- trigonal PtAs (P$\bar{3}$m1, #164), neutral platinum vacancy defect (Vac$_\text{Pt}$), 36-atom cell: N12 density of states within about 0.4 eV of the Fermi level 0.430 states/eV per atom
- hexagonal Ni$_{7}$Ta (P$\bar{6}$m2, #187), nickel-site copper (Cu$_\text{Ni}$) (site 1 of 3), 1 in 21: OFR2 density of states within about 0.4 eV of the Fermi level 1.303 states/eV per atom
- tetragonal AlPd$_{4}$Ca$_{2}$Ge$_{3}$ (P$\bar{4}$m2, #115): DFT-r2SCAN density of states within about 0.4 eV of the Fermi level 0.490 states/eV per atom
- tetragonal Pd$_{9}$Hf$_{2}$Mg (P4/mmm, #123), neutral palladium vacancy defect (Vac$_\text{Pd}$) (site 2 of 4), 24-atom cell: DFT-HSE06 density of states within about 0.4 eV of the Fermi level 0.248 states/eV per atom
- cubic Al$_{4}$CuZnO$_{8}$ (F$\bar{4}$3m, #216): DFT-r2SCAN density of states within about 0.4 eV of the Fermi level 0.222 states/eV per atom, spin polarisation near the Fermi level -97.94 %, largest spin moment on one atom 0.649 μB, energy of mixing from ZnAl2O4 and CuAl2O4 in the Fd-3m structure 2.642 meV/atom
- orthorhombic AgPd$_{2}$Y$_{5}$ (Fmmm, #69), neutral palladium vacancy defect (Vac$_\text{Pd}$), 32-atom cell: HISS density of states within about 0.4 eV of the Fermi level 0.830 states/eV per atom
- orthorhombic RuTa$_{2}$ (Cmcm, #63): BEEF-vdW density of states within about 0.4 eV of the Fermi level 0.797 states/eV per atom
- CoGa2 (Fddd), Fe substituting for Co, 1 in 12: DFT-PBEsol density of states within about 0.4 eV of the Fermi level 0.648 states/eV per atom, spin polarisation near the Fermi level -7.89 %, net spin moment of the cell 2.64 μB, largest spin moment on one atom 1.677 μB